{"compound": "ErPaV₂O₈", "space_group": "I4̄", "method": "r2SCAN shifted to the HSE06 gap", "ordinary refractive index at 589 nm": 2.66, "refractive index along the c axis at 589 nm": 2.78}
{"compound": "Pd₃(AsO₄)₂", "space_group": "P1̄", "method": "r²SCAN", "elastic stiffness C45 [GPa]": -11.1, "elastic stiffness C46 [GPa]": 13.9, "elastic stiffness C56 [GPa]": -18.7}
{"compound": "Ba₄PbZr₃O₁₂", "space_group": "Im3̄m", "method": "r2SCAN with spin–orbit coupling", "VB spin splitting [meV]": 0.00, "k-linear spin-splitting coefficient of the valence band [eV Å]": 0.00, "conduction-band spin splitting Δ_c [meV]": 0.00, "coefficient α of the linear-in-k spin splitting in the conduction band [eV Å]": 0.00}
{"compound": "Li₄PrEr₃Te₈", "space_group": "R3̄m", "method": "r2SCAN+rVV10", "electron effective mass for density of states calculations [m0]": 0.90, "electron effective density of states (Nc) at 300 K [per cm³]": 2.2e+19, "energy separation to the next conduction band [eV]": 0.00, "effective hole mass [m0]": 0.57, "hole DOS effective mass [m0]": 1.6, "N_v at 300 K [per cm³]": 5e+19}
{"compound": "NaCu₂UBr₈", "space_group": "P1̄", "method": "r2SCAN+U", "average Bader volume of Na [Å³]": 9.8, "average Bader volume of Cu [Å³]": 14.6, "average Bader volume of U [Å³]": 20.3, "average Bader volume of Br [Å³]": 39.4}
{"compound": "GdF₃", "space_group": "Pnma", "method": "r2SCAN shifted to the HSE06 gap", "threshold energy for direct absorption of 1 per micrometer [eV]": 9.76, "computed absorption onset energy minus bandgap [eV]": 0.07, "threshold energy for direct absorption of 10 per micrometer [eV]": 9.88, "direct absorption coefficient at 589 nm [per μm]": 0.00, "ideal solar cell efficiency η (thickness L = 0.5 μm, direct absorption) [%]": 0.0}
{"compound": "BaLaNpO₆", "space_group": "P3̄1c", "method": "r²SCAN", "formation energy per atom [eV per atom]": -3.14}
{"compound": "Ti₂(PO₄)₂(SO₄)", "space_group": "Cc", "method": "r2SCAN shifted to the HSE06 gap", "threshold energy for direct absorption of 1 per micrometer [eV]": 4.47, "computed absorption onset energy minus bandgap [eV]": 0.09, "threshold energy for direct absorption of 10 per micrometer [eV]": 4.66, "direct absorption coefficient at 589 nm [per μm]": 0.00, "ideal solar cell efficiency η (thickness L = 0.5 μm, direct absorption) [%]": 0.0}
{"compound": "Ca₂CuRhN₂", "space_group": "Pmmm", "method": "r²SCAN", "Cu–N nearest-neighbor distance [angstrom]": 1.84, "Rh–N nearest-neighbor distance [angstrom]": 1.85, "Ca–N nearest-neighbor distance [angstrom]": 2.52}
{"compound": "Mn4FeAl5", "space_group": "P4/mmm", "method": "r²SCAN", "net magnetic moment μ [μB per atom]": 0.00}
{"compound": "Zr₂Pd₉Sn", "space_group": "P4/mmm", "method": "r²SCAN", "reflectance at 450 nm [%]": 65, "reflectance at 550 nm [%]": 63, "reflectance at 633 nm [%]": 58, "reflectance at 650 nm [%]": 58}
{"compound": "TiPt₂Zn₂Ga", "space_group": "Pmc2₁", "method": "r²SCAN", "computed bandgap [eV]": 0.00}